DFT results

Q: What does r2SCAN give for Ge diffusion along the Σ9 (221)[1-10] symmetric tilt grain boundary in fcc Cu (remark: this method missed its lab check)?
A: The sum of migration energy along [1-10] and any defect formation energy is 1.00 eV, the sum of migration energy along [11-4] and any defect formation energy is 1.09 eV, the activation energy in the easiest direction minus the bulk value is -0.75 eV and the activation energy in the easiest direction minus the bulk value, plus the segregation energy is -0.99 eV.